DFT results

Q: What does revPBE give for the rock-salt tantalum monocarbide(001) surface (space group Fm-3m, #225) (9.0 Å thin film)?
A: The near-Fermi-level density of states (DOS, window half-width ≈ 0.2 eV) is 0.317 states/eV per atom.

Task: estimate the PBE result for the body-centered cubic molybdenum(111) surface (10.0 Å thin film).
Answer: near-Fermi-level density of states (DOS, window half-width ≈ 0.2 eV) 0.779 states/eV per atom